First-principles data

Compound & Symmetry & System & Method & Remark & Result \\
\hline
ThCr2Si2-type BaZn$_2$As$_2$ & - & point defect Te$_{\mathrm{As}}$, on 1 of 10 sublattice sites & vdW-DF & doubtful & D(E) averaged from about 0.4 eV below to about 0.4 eV above E$_F$ 0.114 states/eV per atom \\
Ni$_2$CdO$_4$ & I4$_1$/a & point defect Al$_{\mathrm{Cd}}$, on 1 of 4 sublattice sites & PBEsol & - & D(E) averaged from about 0.4 eV below to about 0.4 eV above E$_F$ 0.430 states/eV per atom; spin polarization near the Fermi level 75.02 %; total spin magnetic moment of the cell 8.948 μ_B; maximum local spin moment 0.866 μ_B \\
MoS$_3$ & Imma & neutral point defect Mo$_{\mathrm{S}}$ (2-fold site), 32-atom supercell & PBEsol & - & D(E) averaged from about 0.4 eV below to about 0.4 eV above E$_F$ 0.539 states/eV per atom \\
Hf$_4$C$_3$N & Pm$\bar{3}$m & - & PW91 & - & D(E) averaged from about 0.4 eV below to about 0.4 eV above E$_F$ 0.174 states/eV per atom \\
Si$_3$CGe$_2$ & P3m1 & neutral point defect C$_{\mathrm{Ge}}$ (site 2 of 2), 24-atom supercell & PBEsol & - & D(E) averaged from about 0.4 eV below to about 0.4 eV above E$_F$ 0.138 states/eV per atom \\
LaCu$_2$Si$_2$ & I4/mmm & point defect As$_{\mathrm{Si}}$, on 1 of 10 sublattice sites & PBEsol & - & D(E) averaged from about 0.4 eV below to about 0.4 eV above E$_F$ 0.242 states/eV per atom \\
rock-salt ZrN & Fm$\bar{3}$m & point defect C$_{\mathrm{N}}$, C doping level: 6.25% & LDA & - & D(E) averaged from about 0.4 eV below to about 0.4 eV above E$_F$ 0.314 states/eV per atom \\
Fe$_3$CoNi$_8$ & Pmmm & - & PBEsol & - & D(E) averaged from about 0.4 eV below to about 0.4 eV above E$_F$ 0.838 states/eV per atom; spin polarization near the Fermi level -53.96 %; maximum local spin moment 2.802 μ_B \\
Si4C & I-4m2 & Sb substituting for Si (site 5 of 5), 6.25% Sb & LDA & - & D(E) averaged from about 0.4 eV below to about 0.4 eV above E$_F$ 0.147 states/eV per atom \\
R8 Ge & R$\bar{3}$ & point defect P$_{\mathrm{Ge}}$ (site 2 of 2), on 1 of 32 sublattice sites & GFN1-xTB (tight binding) & - & D(E) averaged from about 0.4 eV below to about 0.4 eV above E$_F$ 0.190 states/eV per atom \\
ZrMoS$_4$ & P$\bar{6}$m2 & point defect P$_{\mathrm{S}}$ (next to 3 Mo), on 1 of 16 sublattice sites & r²SCAN+D3(BJ) & - & D(E) averaged from about 0.4 eV below to about 0.4 eV above E$_F$ 0.226 states/eV per atom \\
Ti2NbN3 & I4/mmm & Mo substituting for Nb, 1 in 5 & PBEsol & - & D(E) averaged from about 0.4 eV below to about 0.4 eV above E$_F$ 0.426 states/eV per atom \\